First-principles data

We ran r2SCAN on AuRhLaGe2 (P4/nmm, no. 129) and found that its volumetric mass density is 9.81 g/cm3, its energy relative to competing phases is -16 meV atom⁻¹, its atomisation energy per atom is 4.93 eV atom⁻¹ and its density of states at the Fermi level is 0.47 per eV per atom.